Simulation summary

Within ωB97X-D3(BJ), the reactant complex of the gas-phase ligand exchange NbBr5 + SiH(CH3)3 → NbHBr4 + SiBr(CH3)3 (singlet) is found to have a Nb–Br distance (bond broken in the reaction) of 2.47 angstrom, a Mayer bond order of the Nb–Br bond broken in the reaction of 1.14, a Si–H distance (bond broken in the reaction) of 1.51 angstrom, a Mayer bond order of the Si–H bond broken in the reaction of 0.59, a r(Nb–H) for the bond made in the reaction of 1.97 angstrom and a MBO of the Nb–H bond that forms in the reaction of 0.25.